Simulation summary

## ordered Sn₀.₅Ge₀.₅Se, nanosheet
HSE06 results
calculated smallest direct gap: 1.667 eV

## sodium yttrium bromide (Na₃YBr₆) (Fm3̄m, #225), 6 GPa
PW91 results
calculated smallest direct gap: 3.132 eV

## ordered PbZr₀.₅Ti₀.₅O₃ (P4/mmm, #123), constrained to the Ba₂ZrTiO₆ lattice
PBEsol results
calculated smallest direct gap: 2.187 eV

## germanous oxide (GeO) (P4/nmm, #129)
rev-vdW-DF2 results
calculated smallest direct gap: 1.868 eV

## Ge3N4 (P31c), +1% biaxial strain in the (0001) plane
HSE06@PBE results
calculated smallest direct gap: 3.521 eV

## BaO₈TiV₂ (I4̄m2, #119)
PBE results
calculated smallest direct gap: 1.593 eV

## AgScF4 (P4/mmm)
revTPSS results
calculated smallest direct gap: 2.719 eV

## ordered HfGe₀.₅Si₀.₅O₄ (I4̄, #82)
HSE06@PBE results
calculated smallest direct gap: 6.753 eV